DFT results

compound	symmetry	method	calculated energy of the minimum direct gap above E<sub>g</sub> in G₀W₀ with SO coupling [eV]
SrY<sub>2</sub>O<sub>4</sub> (strontium yttrate)	Pnma	G0W0@r2SCAN (with r2SCAN's spin-orbit coupling added)	0.00
LaTeCl	P4/nmm	G0W0@r2SCAN (with r2SCAN's spin-orbit coupling added)	0.00
ecandrewsite (zinc metatitanate)	-	G0W0@r2SCAN (with r2SCAN's spin-orbit coupling added)	0.02